DFT results

Calculations on a Ga atom (bonded to 5 O; to 4 O without the defect; 3.97 Å from the defect) at interstitial H (charge -1; as a hydroxyl; nearest metals Ga at 2.2 Å, In at 2.6 Å, Ga at 2.8 Å, Ga at 2.8 Å and Ga at 3.1 Å) in amorphous indium gallium oxide with an atomic In:Ga ratio of 1:5 with HSE06 on r2SCAN geometries (remark: such values missed their lab check; a learned potential made the glass; metals trap two of the electrons, and in HSE06 such forms are almost never as stable as charge +1; includes a lasting rearrangement of the glass) yield a quadrupole interaction constant C_Q of the ⁷¹Ga nucleus of 10.3 MHz.